Computed values

With rev-vdW-DF2, we obtain for HfO5SeZr (No. 6) (ε_[010] = -1%, uniaxial) (remark: doubtful) a harmonic average of the effective mass of holes over crystal directions of 0.552 m₀.
With LDA, we obtain for Al3Co4Ta (No. 123) a V/N of 11 Å^3/atom.
With HSE06, we obtain for CaCu6Ge2 (No. 123) a lowest q = 0 optical phonon frequency ν_opt (minus sign if imaginary) of 45.48 cm-1.
With optB88-vdW, we obtain for GeCO4 (I-4) a 193 nm extinction coefficient of 0.747.
Calculations on Hf2S7SeZr2 (No. 156) with HSE06+D3 yield a calculated minimum direct band gap of 1.853 eV and a harmonic average of the effective mass of holes over crystal directions of 0.326 m₀.
With DD-RSH-CAM, we obtain for AgBa2F2LiTe2 (No. 115) (sheared by +6.75% between the [001] and [100] axes) an E_onset (α = 10 μm⁻¹) of 4.016 eV, a 589 nm reflectivity of 15.66 %, a real refractive index (589 nm) of 2.310, a 589 nm extinction coefficient of 0.000, a real refractive index (193 nm) of 1.851 and a 193 nm extinction coefficient of 2.019.
Calculations on CoMn (No. 221) with GW (G0W0 from PBEsol) yield a calculated energy gap of 0.0 eV.
With LDA, we obtain for AsCoFe (No. 189) a density of states within about 0.2 eV of the Fermi energy of 0.701 states/eV per atom, a spin polarization P close to the Fermi level of -73.95 % and a max. atomic spin moment m_s of 1.871 Bohr magnetons.
Calculations on NbSnTi2 (No. 131) with r²SCAN+rVV10 yield a calculated energy gap of 0.0 eV.
Calculations on NaTbO2 (R-3m) with r2SCAN yield a max. atomic spin moment m_s of 5.811 Bohr magnetons.
With PET-OMat-S (machine-learned potential), we obtain for HgSeTeZn (No. 160) a bulk modulus B_0 of 41 GPa.
Calculations on Ga4Pd2Sc (No. 166) (ε = +2% along [11-20], all other strain components zero) with r2SCAN yield a density of states within about 0.2 eV of the Fermi energy of 0.324 states/eV per atom, a total energy per atom referenced to zero strain of 3.635 meV per atom and a σ (uniaxial, tension positive) of 3.373 GPa.